Computed values

hydrogen-terminated silicon (110) with one Si-H bond per top-layer atom, etch step (*Si)(*SiH)2SiF + HCl(g) → (*SiH)2SiClF + *SiH (HCl breaking the Si-Si back bond), A_cell = 1.25 nm² by HSE06-D3(BJ)//r2SCAN+rVV10 with a CCSD(T) cluster correction (remark: r2SCAN+rVV10 missed its lab check on barriers) -> activation barrier (from the adsorbed state) 2.42 eV, transition-state energy (relative to the separated reactants) 2.19 eV, reverse barrier 2.77 eV
methyl-terminated amorphous SiO2 with residual OH (2.8 Si-CH3 and 1.4 OH per nm²), a model of SiOCH, reaction O-H* + BCl3 → O-BCl2* + HCl, in-plane cell area 1.45 nm² by optB88-vdW//r2SCAN+rVV10 (remark: r2SCAN+rVV10 missed its lab check on barriers; one patch of a glass that a learned potential made; the slab may have a lower form) -> activation barrier (from the adsorbed state) 0.54 eV, transition-state energy (relative to the separated reactants) 0.08 eV